Simulation summary

ωB97X-D3(BJ) gives gaseous NbF4(NEtMe) (name: (ethylmethylamido)tetrafluoroniobium) a largest F-Nb-N angle of 110 degrees.